r2SCAN+U run on triclinic NiCoO₃ (nickel cobalt oxide) (space group P1̄) finished: calculated slope of the minimum direct gap vs. ln(V/V0) = 3.91 eV, d ln μ/d ln V of the magnetic moment μ = 0.96, bulk modulus B = 206 GPa
r2SCAN+rVV10 run on SnICl (space group Pnma) finished: calculated slope of the minimum direct gap vs. ln(V/V0) = 0.45 eV, bulk modulus B = 15.2 GPa
r2SCAN+rVV10 run on triclinic AlGaMgSe₃Te (space group P1) finished: calculated slope of the minimum direct gap vs. ln(V/V0) = -3.11 eV, bulk modulus B = 37.9 GPa
r²SCAN run on monoclinic potassium scandium diphosphate (KScP₂O₇) (space group P2₁/c) finished: calculated slope of the minimum direct gap vs. ln(V/V0) = -1.22 eV, bulk modulus B = 42.3 GPa
r²SCAN run on orthorhombic zinc selenite (ZnSeO₃) (space group Pbca) finished: calculated slope of the minimum direct gap vs. ln(V/V0) = -1.66 eV, bulk modulus B = 45.7 GPa
r²SCAN run on monoclinic Au₂O₁₆S₄Sr (space group C2/m) finished: calculated slope of the minimum direct gap vs. ln(V/V0) = -0.12 eV, bulk modulus B = 17.0 GPa
r²SCAN run on Bi6Ti3MoO18 (space group P1) finished: calculated slope of the minimum direct gap vs. ln(V/V0) = 4.03 eV, bulk modulus B = 71.2 GPa
r²SCAN run on orthorhombic Cu₂ErGaO₇Sr₂ (space group Ima2) (remark: 4f levels left out; 4f moments left out) finished: calculated slope of the minimum direct gap vs. ln(V/V0) = -0.23 eV, d ln μ/d ln V of the magnetic moment μ = 0.36, bulk modulus B = 119 GPa
r2SCAN+U run on TiAsO4 (space group Cm) finished: calculated slope of the minimum direct gap vs. ln(V/V0) = -2.03 eV, bulk modulus B = 80.8 GPa
r2SCAN+U run on Pb3Fe2F12 (space group P-1) finished: calculated slope of the minimum direct gap vs. ln(V/V0) = 1.31 eV, d ln μ/d ln V of the magnetic moment μ = 0.00, bulk modulus B = 40.5 GPa
r2SCAN+rVV10 run on C6H4BaN2O5 (space group P-1) finished: calculated slope of the minimum direct gap vs. ln(V/V0) = 2.08 eV, bulk modulus B = 25.0 GPa
r²SCAN run on SrBi2SnO6 (space group R3) finished: calculated slope of the minimum direct gap vs. ln(V/V0) = 0.30 eV, bulk modulus B = 67.3 GPa